Simulation summary

* monoclinic iridium bismuth phosphide (IrBiP) (No. 14), at 300 K: DFT (r2SCAN) phonon thermal conductivity in the a direction inside one 100 nm grain 8.4 W/mK, lattice thermal conductivity along the b axis within a single 100 nm grain 10 W/mK, lattice thermal conductivity κ$_{L}$ of an individual 100 nm crystallite along the c axis 8.6 W/mK
* orthorhombic bismuth indium iridium oxide (BiIn$_{2}$IrO$_{8}$) (No. 65), at 600 K: DFT (r2SCAN) phonon thermal conductivity in the a direction inside one 100 nm grain 5.1 W/mK, lattice thermal conductivity along the b axis within a single 100 nm grain 3.4 W/mK, lattice thermal conductivity κ$_{L}$ of an individual 100 nm crystallite along the c axis 6.5 W/mK
* BaCaMgAs2 (Cmc21), at 300 K: r2SCAN+rVV10 phonon thermal conductivity in the a direction inside one 100 nm grain 2.1 W/mK, lattice thermal conductivity along the b axis within a single 100 nm grain 1.2 W/mK, lattice thermal conductivity κ$_{L}$ of an individual 100 nm crystallite along the c axis 1.5 W/mK
* orthorhombic Mg$_{2}$InPN$_{4}$ (No. 31), at 300 K: DFT (r2SCAN) phonon thermal conductivity in the a direction inside one 100 nm grain 12 W/mK, lattice thermal conductivity along the b axis within a single 100 nm grain 7.2 W/mK, lattice thermal conductivity κ$_{L}$ of an individual 100 nm crystallite along the c axis 9.8 W/mK
* tetragonal Sr$_{2}$Ca$_{2}$SbAsO (No. 107), at 600 K: r2SCAN+rVV10 phonon thermal conductivity in the a direction inside one 100 nm grain 1.8 W/mK, lattice thermal conductivity along the b axis within a single 100 nm grain 1.8 W/mK, lattice thermal conductivity κ$_{L}$ of an individual 100 nm crystallite along the c axis 0.81 W/mK
* orthorhombic lanthanum zinc arsenide (LaZn$_{3}$As$_{3}$) (No. 62), at 300 K: DFT (r2SCAN) phonon thermal conductivity in the a direction inside one 100 nm grain 0.91 W/mK, lattice thermal conductivity along the b axis within a single 100 nm grain 2.1 W/mK, lattice thermal conductivity κ$_{L}$ of an individual 100 nm crystallite along the c axis 1.0 W/mK
* Ca3MgFe2(CO3)6 (P-1), at 600 K: r2SCAN+U phonon thermal conductivity in the a direction inside one 100 nm grain 2.4 W/mK, lattice thermal conductivity along the b axis within a single 100 nm grain 2.3 W/mK, lattice thermal conductivity κ$_{L}$ of an individual 100 nm crystallite along the c axis 1.7 W/mK
* rhombohedral GdCr$_{3}$(BO$_{3}$)$_{4}$ (No. 155), at 300 K: r2SCAN+U phonon thermal conductivity in the a direction inside one 100 nm grain 5.5 W/mK, lattice thermal conductivity along the b axis within a single 100 nm grain 5.5 W/mK, lattice thermal conductivity κ$_{L}$ of an individual 100 nm crystallite along the c axis 6.1 W/mK
* monoclinic VO$_{2}$F (No. 9), at 300 K: DFT (r2SCAN) phonon thermal conductivity in the a direction inside one 100 nm grain 3.5 W/mK, lattice thermal conductivity along the b axis within a single 100 nm grain 3.7 W/mK, lattice thermal conductivity κ$_{L}$ of an individual 100 nm crystallite along the c axis 6.0 W/mK
* monoclinic barium strontium oxide (BaSr$_{4}$O$_{5}$) (No. 12), at 300 K: DFT (r2SCAN) phonon thermal conductivity in the a direction inside one 100 nm grain 2.6 W/mK, lattice thermal conductivity along the b axis within a single 100 nm grain 3.4 W/mK, lattice thermal conductivity κ$_{L}$ of an individual 100 nm crystallite along the c axis 2.5 W/mK
* double perovskite La$_{2}$NiTiO$_{6}$, at 300 K: r2SCAN+U phonon thermal conductivity in the a direction inside one 100 nm grain 2.7 W/mK, lattice thermal conductivity along the b axis within a single 100 nm grain 2.5 W/mK, lattice thermal conductivity κ$_{L}$ of an individual 100 nm crystallite along the c axis 2.7 W/mK
* triclinic lutetium copper oxide (Lu$_{3}$CuO$_{6}$) (No. 2), at 300 K: DFT (r2SCAN) phonon thermal conductivity in the a direction inside one 100 nm grain 4.7 W/mK, lattice thermal conductivity along the b axis within a single 100 nm grain 3.9 W/mK, lattice thermal conductivity κ$_{L}$ of an individual 100 nm crystallite along the c axis 3.7 W/mK
* green phase BaHo$_{2}$CuO$_{5}$, at 600 K: DFT (r2SCAN) phonon thermal conductivity in the a direction inside one 100 nm grain 2.0 W/mK, lattice thermal conductivity along the b axis within a single 100 nm grain 2.3 W/mK, lattice thermal conductivity κ$_{L}$ of an individual 100 nm crystallite along the c axis 1.7 W/mK
* orthorhombic zinc chromium rhodium oxide (ZnCrRhO$_{4}$) (No. 74), at 600 K: r2SCAN+U phonon thermal conductivity in the a direction inside one 100 nm grain 10 W/mK, lattice thermal conductivity along the b axis within a single 100 nm grain 12 W/mK, lattice thermal conductivity κ$_{L}$ of an individual 100 nm crystallite along the c axis 9.5 W/mK
* orthorhombic CoCO$_{3}$ (No. 62), at 300 K: r2SCAN+U phonon thermal conductivity in the a direction inside one 100 nm grain 4.7 W/mK, lattice thermal conductivity along the b axis within a single 100 nm grain 5.6 W/mK, lattice thermal conductivity κ$_{L}$ of an individual 100 nm crystallite along the c axis 4.6 W/mK
* wolframite-type GaNbO$_{4}$, at 300 K: DFT (r2SCAN) phonon thermal conductivity in the a direction inside one 100 nm grain 5.7 W/mK, lattice thermal conductivity along the b axis within a single 100 nm grain 3.8 W/mK, lattice thermal conductivity κ$_{L}$ of an individual 100 nm crystallite along the c axis 6.8 W/mK